Q: What does HSE06 on r²SCAN geometries give for the 42 Zn atoms in amorphous indium gallium zinc oxide with an atomic ratio of In:Ga:Zn = 1:3:6 (pristine, quenched model 1) (remark: such values missed their lab check; a learned potential made the glass)?
A: The mean size of the quadrupole coupling C_Q of ⁶⁷Zn (over all) is 23.0 MHz, the mean size of the quadrupole coupling C_Q of ⁶⁷Zn (over the 30 bonded to 4 O) is 22.6 MHz and the mean size of the quadrupole coupling C_Q of ⁶⁷Zn (over the 10 bonded to 5 O) is 18.5 MHz.

Task: estimate the r²SCAN with semicore states result for the 6 Zn atoms in amorphous indium gallium zinc oxide with an atomic ratio of In:Ga:Zn = 10:1:1 (pristine, quenched model 4) (remark: such values missed their lab check; a learned potential made the glass).
Answer: mean size of the quadrupole coupling C_Q of ⁶⁷Zn (over all) 20.5 MHz and mean size of the quadrupole coupling C_Q of ⁶⁷Zn (over the 4 bonded to 4 O) 20.3 MHz

Task: estimate the LAK on r²SCAN geometries result for the 36 Zn atoms in amorphous Ga-Zn-O with Ga:Zn = 1:1 (pristine, quenched model 1) (remark: such values missed their lab check; a learned potential made the glass).
Answer: mean size of the quadrupole coupling C_Q of ⁶⁷Zn (over all) 20.3 MHz, mean size of the quadrupole coupling C_Q of ⁶⁷Zn (over the 29 bonded to 4 O) 21.5 MHz and mean size of the quadrupole coupling C_Q of ⁶⁷Zn (over the 7 bonded to 5 O) 15.5 MHz

Task: estimate the r²SCAN with semicore states result for the 24 Zn atoms in amorphous Ga-Zn-O with Ga:Zn = 2:1 (pristine, quenched model 1) (remark: such values missed their lab check; a learned potential made the glass).
Answer: mean size of the quadrupole coupling C_Q of ⁶⁷Zn (over all) 22.6 MHz, mean size of the quadrupole coupling C_Q of ⁶⁷Zn (over the 18 bonded to 4 O) 21.8 MHz and mean size of the quadrupole coupling C_Q of ⁶⁷Zn (over the 4 bonded to 5 O) 21.2 MHz